Simulation summary

Within DD-r2SCANH with spin-orbit coupling, Cs₂MgGeTe₄ [C2] is found to have a lowest direct band-to-band transition energy minus band gap in DD-r2SCANH of 0.14 eV.
Within DFT (r2SCAN), the ScGa₂RhO₆(20-1) surface [Cm] is found to have a surface formation energy of 0.92 J/m².
Y₂O₂S [Immm] (wavelength: 266, thickness: 1000, diameter: 30, bias: 2, gap: HSE06, bands: semilocal) was studied in HSE06, with r2SCAN's spin-orbit correction, where its theoretical bandgap of the photodiode absorber equals 4.15 eV.
Experimentally, Al2O3 (sapphire, R-3c) has a band gap of 8.86 eV (perpendicular orientation). bixbyite-type Al₂O₃ was studied in hybrid DFT (HSE06), where its theoretical energy band gap equals 7.37 eV.